{"formula": "low-density non-crystalline InGaZnO4 (mass density 5.24 g/cm³)", "case": "Ga atom (bonded to 5 O; 3.06 Å from the defect) at interstitial H (charge +1; as a hydroxyl; nearest metals In at 2.6 Å, In at 2.6 Å, In at 2.9 Å, Ga at 3.1 Å and In at 3.1 Å)", "xc": "LAK on r2SCAN geometries", "remark": "such values missed their lab check; a learned potential made the glass", "quadrupole coupling C_Q of ⁷¹Ga [MHz]": -10.0}